Q: What does LAK on r2SCAN geometries give for a Ga atom (with a share of the trapped electrons; neighbours O at 1.89, 1.89 and 1.93 Å; H at 2.02 Å; nearest metal In at 2.70 Å; 1.59 Å from the defect) at an O vacancy holding one H (charge -1; as H on metal; the missing O was bonded to 1 In and 2 Ga; nearest metals Ga at 1.6 Å, Ga at 2.0 Å, In at 2.2 Å, Ga at 3.3 Å and Ga at 3.3 Å) in amorphous In-Ga mixed oxide with a molar In-to-Ga ratio of 1:5 (remark: such values missed their lab check; a learned potential made the glass; metals trap two of the electrons, and in HSE06 such forms are almost never as stable as charge +1)?
A: The ⁷¹Ga quadrupole coupling C_Q (eQV_zz/h) is 25.2 MHz and the asymmetry parameter of the nuclear quadrupole interaction is 0.21.

Q: What does RPBE//rev-vdW-DF2 give for the reaction Si3H8* → SiH3SiH2* + SiH3* on Si-terminated NbSi2(10-12) precovered with 3.9 N(CH3)2 per nm² (1.53 nm² cell) (remark: the surface itself rearranges; the layer rearranges into a higher form than its reference, and a lower one may exist; only an estimate, as no saddle converged; it binds differently on the clean surface; the clean surface's value is doubtful)?
A: The transition-state destabilization relative to the clean surface, both energies referenced to the gas (positive = less stable) is 2.52 eV.

Task: estimate the r2SCAN ΔSCF on r2SCAN+rVV10 geometries result for a surface Ti atom (bonded to H and 8 Si, and to C and Zn of the adsorbate; 0.1 Å above the adsorbate-free surface's top heavy atom; one of 2 alike) beside intact adsorbed ZnMe2 on bare (001) surface of C54-TiSi2 (surface coverage 0.64 nm⁻²) (remark: its lab check passed, but had no case like this; the thin slab distorts; the surface is metastable, as it has a lower form).
Answer: titanium 2p3/2 core-electron binding energy shift (ΔCEBE) from the same level in the substrate 0.74 eV, Ti 2p3/2 CLS in the initial-state approximation, relative to the substrate peak 1.13 eV and Ti 2p3/2 final-state shift vs. the substrate line -0.39 eV

Task: estimate the HSE06 hybrid DFT result for Ca on Al's site next to O on N's site in wurtzite AlN (P63mc) (charge +1, spin 1/2, about C1 symmetry, nucleus: O with 3 Al at 1.87 to 1.89 Å and 1 Ca at 2.20 Å, part of the defect, 3.75 Å from the atom with the most spin).
Answer: ¹⁷O principal hyperfine coupling constant (smallest in magnitude) -0.11 MHz, ¹⁷O HFC principal value A_ii (second largest in magnitude) 0.29 MHz, principal component of A(¹⁷O) with the largest absolute value 0.55 MHz and core-polarization contribution to the ¹⁷O isotropic hyperfine coupling constant 0.08 MHz

Q: What does r2SCAN ΔSCF give for the V(O)-Al(Si) complex in zircon (ZrSiO4) (charge +1, atom: Al with 4 O at 1.71 to 1.97 Å, part of the defect) (remark: such values missed their lab check, which had only other elements)?
A: The Al 2p XPS chemical shift vs. Al on the Si site (q = -1) is 1.36 eV, the Al 2p BE shift due to initial-state effects, relative to the Al-on-Si defect at q = -1 is 1.39 eV and the final-state relaxation contribution to the Al 2p BE shift (reference: Al on the Si sublattice at charge -1) is -0.03 eV.

Q: What does HSE06 hybrid DFT give for a Ga vacancy near the interface of HfO2 on GaN(0001) (3.5 Å into the GaN from interface 1, the Ga face, (0001), of GaN against HfO2, at a site bonded to 4 N, Fermi level at the VBM of GaN, against α-Ga) (remark: one site in one model; includes a wider rearrangement of the stack; a hybrid's energy for a metal is a doubtful reference; not checked against measurements)?
A: The ΔE_f, charge state +1 is 5.64 eV.

Q: What does DFT (PBEsol) give for the band of the rock of CH3 bonded to Mo and Si (the 3rd highest in wavenumber of 3 such; one mode per cell) at the reacting site before the step Cl* + SiMe3* → SiMe3Cl (earlier: SiMe3Cl dissociates at its bond to Cl) on bare Mo(110) (1.1 nm² cell) (remark: not checked against measurements)?
A: The absolute IR intensity A per cell (E-field perpendicular to the surface) is 0.0 km/mol.

Task: estimate the r2SCAN with half a core hole result for an O atom (of a hydroxyl; neighbours Zn at 1.94 Å (which has 4 O), Zn at 2.08 Å (4 O), Zn at 2.12 Å (4 O); H at 0.967 Å; 0.97 Å from the defect) at interstitial H (charge +1; as a hydroxyl; nearest metals Zn at 2.4 Å, Zn at 2.6 Å, Zn at 2.6 Å, Zn at 2.6 Å and Zn at 2.7 Å) in amorphous Ga-Zn mixed oxide with a molar Ga-to-Zn ratio of 1:5 (broadening of 1 eV, energy axis shifted so the ZnO peak matches experiment) (remark: not checked against measurements; a learned potential made the glass).
Answer: O K-edge XAS peak cross-section (1st of 2 peaks) 1.52 Mb and σ_peak (O K-edge, 2nd of 2 peaks) 0.58 Mb